Compound; Symmetry; System; expt.; Method; Remark; Result
Tb4AsTe3; I4/mmm; -; -; r²SCAN+rVV10; 4f moments left out; magnetic moment per atom 0.00 μB/atom
tetragonal MgPaF₆; I4/m, #87; -; -; r²SCAN; the magnetic order is undecided; "maximum local magnetic moment 0.79 μB; μ_0M_s 0.08 T; energy of the lowest non-ferromagnetic order relative to the ferromagnetic state 0.0 meV per magnetic atom"
orthorhombic V₂WPN; Cmcm, #63; -; -; r²SCAN; -; "calculated density 9.49 g cm⁻³; energy above the lowest-energy combination of other phases 210 meV per atom; E_coh 5.80 eV atom⁻¹; total DOS at the Fermi energy 0.77 per eV per atom"
CuAl2-type Zr₂Ni; -; -; bulk modulus 119 GPa (CuAl2 (C16) type, extrapolated to 0 K); GGA-PBE; -; K0 119 GPa
triclinic CsScHfO₄; P1̄, #2; gap: HSE06, wavelength: 589, thickness: 500; -; an independent-particle absorption spectrum (r²SCAN, shifted to HSE06's gap); -; "calculated absorption onset relative to the band gap 0.28 eV; spread in the absorption edge across light polarizations 0.13 eV; optical absorption coefficient α at 589 nm 0.00 per μm; maximum theoretical power conversion efficiency (PCE) of a solar absorber layer 500 nm thick 0.0 %; refractive index at 589 nm 1.85; optical anisotropy Δn (589 nm) 0.113"
trigonal BaB₂S₂O₁₀; P3₂21, #154; -; -; G0W0 with the Bethe-Salpeter equation (from r²SCAN); -; "calculated optical bandgap at the G0W0/BSE level 8.44 eV; G0W0-BSE energy of the first direct exciton 8.44 eV; calculated electron–hole binding energy counted in the optical gap E_opt 1.20 eV"
Mn3Os; P4/mmm; -; -; r²SCAN; -; formation enthalpy -0.08 eV atom⁻¹
cubic rhodium triarsenide; Im3̄, #204; -; -; r²SCAN; -; magnetic moment per atom 0.00 μB/atom
orthorhombic TaVO₅; Cmcm, #63; temperature: 1200; -; PET-MAD corrected by r²SCAN, by classical dynamics at 300 K; -; linear thermal expansivity at room temperature by molecular dynamics using an interatomic potential corrected by density functional theory -4.0 10⁻⁶/K
tetragonal Cs₂AuSn; P4̄m2, #115; -; -; r²SCAN; -; formation enthalpy -0.36 eV atom⁻¹
BaTe; P63/mmc; -; BaTe (Fm-3m): formation enthalpy -269.6 kJ/mol; GGA-PBE; -; formation enthalpy -1.78 eV atom⁻¹
rhombohedral Ba₁₂Cr₉Sb₃O₃₄; R3, #146; -; -; r²SCAN+U; the magnetic order is undecided; magnetic moment per atom 0.05 μB/atom
MnRhIr2O5F3; Pmn21; -; -; r²SCAN+U; -; "maximum local magnetic moment 4.23 μB; μ_0M_s 0.00 T; unsigned degree of spin polarisation at EF 0.0 %; energy of the lowest non-ferromagnetic order relative to the ferromagnetic state -11 meV per magnetic atom"
orthorhombic BaLu₂Te₄; Cmcm, #63; -; -; HSE; -; calculated VBM–CBM gap 1.07 eV
cubic Sm₃InC; Pm3̄m, #221; -; -; the free ion's multiplets; -; μ_eff (free f ion, 300 K) 1.6 μB
NiCoSiO4; Imma; -; -; r²SCAN+U; -; "modulus of elasticity in shear 100 GPa; elastic modulus 260 GPa"